Calculated properties

MACE-MPA-0 (machine-learned potential) predicts that a neutral missing tin atom (8-fold site) in NbSn₅ [Pmma] (in the tin-rich limit, using a cell of 24 atoms) (remark: doubtful: it relaxed to a cell whose proportions differ from the given one's by over 8%) has a formation enthalpy of 0.90 eV.

PBEsol gives a neutral missing oxygen atom (next to 6 Mg) in Mg₂ZnO₃ [P3̄m1] (24-atom supercell, referenced to the pure elements) a formation enthalpy of 6.82 eV.

r2SCAN gives a neutral Ru vacancy (site 2 of 3) in WMoRu4Ir2 [Amm2] (32-atom cell, from the pure elements) a formation enthalpy of 2.79 eV.

HSE06 gives a neutral Si vacancy (site 7 of 10) in Sn3GeSi10 [R3m] (42-atom cell, from the pure elements) (remark: doubtful: it includes the strain energy of another functional's geometry) a formation enthalpy of 1.77 eV.

PBEsol gives neutral yttrium on the gold site in Y₂AuZn₅ [P2₁/m] (32-atom supercell, referenced to the pure elements) a formation enthalpy of 2.56 eV.

r2SCAN predicts that neutral tin on the tellurium site (next to 2 Ba and 4 Sn) in BaSn₂Te₃ [Pmc2₁] (24-atom supercell, referenced to the pure elements) has a formation enthalpy of 2.28 eV.

r2SCAN predicts that a neutral carbon interstitial in Sc₃Ga [Pm3̄m] (in the scandium-rich limit, using a cell of 32 atoms) has a formation enthalpy of -2.64 eV.

r2SCAN+SOC gives a neutral Cu interstitial in PtAu2Cu4 [I4/mmm] (28-atom cell, from the pure elements) (remark: doubtful: it includes the strain energy of another functional's geometry) a formation enthalpy of -0.40 eV.

LDA predicts that a neutral missing antimony atom (site 3 of 3) in Ga₇As₄Sb₃ [Cm] (28-atom supercell, referenced to the pure elements) (remark: doubtful: it includes the strain energy of another functional's geometry) has a formation enthalpy of 3.03 eV.

PET-OMat-S (machine-learned potential) gives neutral gallium on the aluminum site (site 1 of 2) in InGa₂Al₃P₆ [P4̄m2] (24-atom supercell, referenced to the pure elements) a formation enthalpy of 0.41 eV.

r2SCAN gives a neutral hydrogen interstitial in Ba₂PtNi [R3m] (28-atom supercell, referenced to the pure elements) a formation enthalpy of -0.54 eV.

MACE-MPA-0 (machine-learned potential) gives a neutral lithium interstitial in RbHgTlCl₆ [P312] (27-atom supercell, referenced to the pure elements) a formation enthalpy of -2.90 eV.

r2SCAN predicts that a neutral carbon interstitial in hcp Cd [P6₃/mmc] (36-atom supercell, referenced to the pure elements) has a formation enthalpy of 3.97 eV.

HSE06 predicts that a neutral oxygen interstitial in K₂TaSnO₆ [Fm3̄m] (30-atom supercell, referenced to the pure elements) (remark: doubtful: it includes the strain energy of another functional's geometry) has a formation enthalpy of 1.85 eV.

MACE-MPA-0 (machine-learned potential) gives a neutral Mn-on-Zn antisite in MnFe2ZnN [P4/mmm] (30-atom cell, from the pure elements) a formation enthalpy of 0.60 eV.

optB88-vdW predicts that neutral cadmium on the tellurium site (next to 2 Cd and 2 Zn) in Cd₄ZnSeTe₄ [I4̄m2] (30-atom supercell, referenced to the pure elements) (remark: doubtful: it includes the strain energy of another functional's geometry) has a formation enthalpy of 2.70 eV.